Calculated properties

Within DFT (r2SCAN), Ca substituting for Ba (site 2 of 2) in Ba3ScNb2O9 [P-3m1] (1 in 6) is found to have a density of states within about 0.4 eV of the Fermi level of 0.218 states/eV per atom.

A lead-on-niobium substitution in NbO [No. 221] (1 out of 12) was studied in DFT (r2SCAN), where its density of states within about 0.4 eV of the Fermi level equals 0.351 states/eV per atom.

A neutral Se vacancy (site 2 of 4) in TaMo3Se4Te4 [P1] (24-atom cell) was studied in r2SCAN+SOC, where its density of states within about 0.4 eV of the Fermi level equals 0.153 states/eV per atom.

A neutral platinum-site vacancy (next to 3 Co, 1 Ni and 8 Pt) in NiPt<sub>6</sub>Co<sub>2</sub> [No. 69] (27-atom host supercell) was studied in HLE17, where its density of states within about 0.4 eV of the Fermi level equals 0.711 states/eV per atom, its spin polarisation near the Fermi level equals -41.28 %, its net spin moment of the cell equals 19.89 μB and its largest spin moment on one atom equals 2.180 μB.

Within HISS, Ru substituting for Si in Ni3Si [Pm-3m] (1 in 8) is found to have a density of states within about 0.4 eV of the Fermi level of 0.207 states/eV per atom, a spin polarisation near the Fermi level of 33.90 %, a net spin moment of the cell of 11.9 μB and a largest spin moment on one atom of 2.400 μB.

Within hybrid DFT (HSE06), a neutral Rh vacancy (site 2 of 3) in Mo3Rh5 [Amm2] (32-atom cell) is found to have a density of states within about 0.4 eV of the Fermi level of 0.609 states/eV per atom.

Within DFT (r2SCAN), an arsenic-on-phosphorus substitution in Pd<sub>2</sub>CoFeP<sub>2</sub> [No. 115] (1 out of 8) is found to have a density of states within about 0.4 eV of the Fermi level of 0.573 states/eV per atom.

Within DFT (PBEsol), a neutral copper-on-zirconium antisite (next to 3 C) in CuZr<sub>4</sub>C<sub>2</sub> [No. 63] (28-atom host supercell) is found to have a density of states within about 0.4 eV of the Fermi level of 0.650 states/eV per atom.